Calculated properties

rhombohedral B₁₃C₂ by BEEF-vdW -> formation energy -0.1 eV per atom